## the aqueous cleavage of the Si-O bond of Si(OSiH3)(OH)2-OSiH3 (a cluster model of SiO2) by acid hydrolysis with H3O⁺, 4 further explicit waters, etchant at 1 mol/L, associative path
LC-ωPBE-D3(BJ)/SMD//B3LYP-D4 results
remark: this method missed its lab check; in ωB97M-V/SMD it lies below a neighboring minimum, so is no barrier from that side; probably too high, as the hydronium must stay beside the bond
Gibbs energy of activation Δ‡G for TS1 measured from the isolated reactants (formation of the Si-O bond, 25 °C): 73.0 kJ mol⁻¹
free energy of the hydrogen-transfer transition state TS2 with respect to the isolated reactants at 25 °C: 71.5 kJ mol⁻¹
relative Gibbs energy of transition state 3 (Si-O cleavage and 2 H transfers, separated reactants = 0, 25 °C): 78.6 kJ mol⁻¹

## wet-etch step in which aqueous HF cleaves the Si-H bond of SiGe (modeled as the cluster SiH(GeH3)(OH)-H), 3 additional explicit H₂O, etchant at 1 mol L⁻¹, associative reaction path
PBE0-D3(BJ)/SMD//B3LYP-D4 results
remark: this method missed its lab check; in ωB97M-V/SMD it lies below a neighboring minimum, so is no barrier from that side
relative Gibbs free energy of TS1 (Si-F bond forming and 2 H transfers, 25 °C, separated reactants set to zero): 54.4 kJ mol⁻¹

## attack of HF2⁻, accompanied by NH4⁺, that cleaves the Al–N bond of Al(OH)2(H2O)-NHAl(OH)2(H2O) (a molecular model of AlN) in water, route starting with metal binding of the new group, in 1 M pre-associated etchant with 3 extra explicit solvent waters
ωB97M-V/SMD//B3LYP-D4 results
remark: this method missed its lab check; includes the metal's uptake of water; the metal may hold too few waters; forms with a further bridge, which can be much lower, were left out
Gibbs energy of activation Δ‡G for TS1 measured from the isolated reactants (formation of the Al-F bond, 25 °C): -3.2 kJ mol⁻¹
ΔG of the first intermediate (bond unbroken, new non-aqua ligand on the metal) vs. separated reactants at 25 °C: -44.0 kJ mol⁻¹
Gibbs free energy change ΔG on going from the separated reactants to the second TS (Al–F bond formation) at 25 °C: -20.2 kJ mol⁻¹

## splitting of the SiH2-Si bond by HF at a (100)-type edge atom of a water-solvated ten-atom silicon cage with dangling bonds saturated by hydrogen, 3 additional explicit H₂O, etchant at 1 mol L⁻¹, associative reaction path
LC-ωPBE-D3(BJ)/SMD//B3LYP-D4 results
remark: this method missed its lab check; in ωB97M-V/SMD it lies below a neighboring minimum, so is no barrier from that side
relative Gibbs free energy of TS1 (Si-F bond forming and 2 H transfers, 25 °C, separated reactants set to zero): 79.6 kJ mol⁻¹
Gibbs energy ΔG of transition state 3 (hydrogen transfer step) with respect to infinitely separated reactants at 25 °C: 106.4 kJ mol⁻¹

## aqueous SiF3-OSiH3 + F⁻ reaction (Si–O cleavage, SiO2 cluster model), +1 explicit H2O, [etchant] = 1 M, associative route
ωB97M-V/SMD//B3LYP-D4 results
remark: this method missed its lab check; no saddle was found, so a constrained structure stands in for it; with so few waters the separated reactants lie too high, so the etchant seems too reactive
G_rel of the Si–O bond-forming, H-transfer transition state TS1 (25 °C, zero at separated reactants): 26.6 kJ mol⁻¹

## breaking of the Si-N bond by H2PO4⁻(aq) in SiN_x modeled as the cluster Si(NH2)F2-N(SiH3)2, 3 additional explicit H₂O, etchant at 1 mol L⁻¹, associative reaction path
LC-ωPBE-D3(BJ)/SMD//B3LYP-D4 results
remark: this method missed its lab check; no saddle was found, so a constrained structure stands in for it
Gibbs energy of activation Δ‡G for TS1 measured from the isolated reactants (formation of the Si-O bond, 25 °C): 31.7 kJ mol⁻¹

## splitting of the Si–F bond in Si(SiH3)3–F (a cluster mimicking Si after halogen-based etching) by molecular water under aqueous conditions, 4 additional explicit water molecules, pure water, associative mechanism
PBE0-D3(BJ)/SMD//B3LYP-D4 results
remark: this method missed its lab check; no saddle was found, so a constrained structure stands in for it
Gibbs energy of activation Δ‡G for TS1 measured from the isolated reactants (formation of the Si-O bond, 25 °C): 43.5 kJ mol⁻¹

## wet-etch cleavage of the Hf–O bond of Hf(OH)3–OAl(OH)2(H2O) (doped/mixed HfO2 cluster model) by H2O2(aq), O–O preserved, 3 additional explicit waters, etchant concentration 1 mol/L, via initial coordination of the entering group to the metal
LC-ωPBE-D3(BJ)/SMD//B3LYP-D4 results
remark: this method missed its lab check; includes the metal's uptake of water; the metal may hold too few waters; forms with a further bridge, which can be much lower, were left out
Gibbs energy of activation Δ‡G for TS1 measured from the isolated reactants (formation of the Hf-O bond, 25 °C): -46.2 kJ mol⁻¹
relative free energy of TS3 (3 H transfers, 25 °C, isolated reactants = 0): -55.7 kJ mol⁻¹

## aqueous cleavage of the Ge-O bond of GeH2(GeH3)-OH (a cluster model of germanium) by acid hydrolysis with H3O⁺, 3 additional explicit H₂O, etchant at 1 mol L⁻¹, associative reaction path
r²SCAN-D4/SMD//B3LYP-D4 results
remark: this method missed its lab check; no saddle was found, so a constrained structure stands in for it
Gibbs energy of activation Δ‡G for TS1 measured from the isolated reactants (formation of the Ge-O bond, 25 °C): 30.8 kJ mol⁻¹
ΔG_TS2 relative to the free reactants (Ge-O breaking, T = 25 °C): 28.1 kJ mol⁻¹

## Si-Si bond oxidation by H2SO5 in water (silicon cluster model Si(SiH3)2F-SiH3), stepwise oxidation mechanism, with 3 additional explicit waters, etchant as a preformed complex at 1 M
ωB97M-V/SMD//B3LYP-D4 results
remark: this method missed its lab check; the vibrations don't confirm a saddle
G_rel of the Si–O bond-forming, H-transfer transition state TS1 (25 °C, zero at separated reactants): 84.6 kJ mol⁻¹

## the aqueous oxidation of the Si-Si bond of SiHF2-SiH3 (a cluster model of silicon) by H2O2 with HCl, 3 further explicit waters, etchant at 1 mol/L, its parts already together, multistep oxidation
PBE0-D3(BJ)/SMD//B3LYP-D4 results
remark: this method missed its lab check; in ωB97M-V/SMD it lies below a neighboring minimum, so is no barrier from that side
G_rel of the Si–O bond-forming, H-transfer transition state TS1 (25 °C, zero at separated reactants): 40.9 kJ mol⁻¹

## aqueous cleavage of the Si-C bond of SiF3-CH2F (a cluster model of a low-k film, as made or after a plasma) by OH⁻, 3 additional explicit H₂O, etchant at 1 mol L⁻¹, associative reaction path
ωB97M-V/SMD//B3LYP-D4 results
remark: this method missed its lab check; no saddle was found, so a constrained structure stands in for it
G_rel of the Si–O bond-forming, H-transfer transition state TS1 (25 °C, zero at separated reactants): 32.7 kJ mol⁻¹

## the aqueous cleavage of the Si-N bond of SiF3-NHSiF3 (a cluster model of silicon nitride) by water (helped by H3PO4), 3 further explicit waters, etchant at 1 mol/L, associative path
PBE0-D3(BJ)/SMD//B3LYP-D4 results
remark: this method missed its lab check; no saddle was found, so a constrained structure stands in for it
Gibbs energy of activation Δ‡G for TS1 measured from the isolated reactants (formation of the Si-O bond, 25 °C): 24.5 kJ mol⁻¹

## the aqueous cleavage of the Si-Cl bond of Si(SiH3)3-Cl (a cluster model of silicon after a halogen's etch) by HF2⁻, no further explicit waters, etchant at 1 mol/L, associative path
r²SCAN-D4/SMD//B3LYP-D4 results
remark: this method missed its lab check; no saddle was found, so a constrained structure stands in for it; in ωB97M-V/SMD it lies below a neighboring minimum, so is no barrier from that side; with so few waters the separated reactants lie too high, so the etchant seems too reactive
G_rel of the Si–F bond-forming, H-transfer transition state TS1 (25 °C, zero at separated reactants): 21.5 kJ mol⁻¹

## the aqueous oxidation of the Si-Si bond of SiF3-Si(SiH3)(GeH3)2 (a cluster model of SiGe) by HO2⁻, 3 further explicit waters, etchant at 1 mol/L, multistep oxidation
ωB97M-V/SMD//B3LYP-D4 results
remark: this method missed its lab check; no saddle was found, so a constrained structure stands in for it
Gibbs energy of activation Δ‡G for TS1 measured from the isolated reactants (formation of the Si-O bond, 25 °C): 24.2 kJ mol⁻¹

## HF attack on a Ti(OH)3-OTi(OH)3 cluster representing TiO2 with Ti–O bond rupture in aqueous medium, 1 further explicit water, [etchant] = 1 M, path with the metal binding the incoming group first
ωB97M-V/SMD//B3LYP-D4 results
remark: this method missed its lab check; in ωB97M-V/SMD it lies below a neighboring minimum, so is no barrier from that side; includes the metal's uptake of water; the metal may hold too few waters; forms with a further bridge, which can be much lower, were left out
G_rel of the Ti–F bond-forming, H-transfer transition state TS1 (25 °C, zero at separated reactants): 11.7 kJ mol⁻¹